| formula | system | theory | remark | E_coads of both molecules before reaction (negative if bound) [eV] |
|---|---|---|---|---|
| hydroxylated (101) surface of α-cristobalite SiO2 with 4.9 single silanol groups nm⁻² | etch step (*O)3Si(OH) + HCl(g) + H2O(g) → (*O)3SiCl + H2O(g) + H2O(g) (HCl replacing OH, with H2O as the proton's relay), surface area of 1.63 nm² per cell | ωB97M-V//r2SCAN+rVV10 | not checked against measurements; a proton is already shared or passed in the adsorbed state | -1.08 |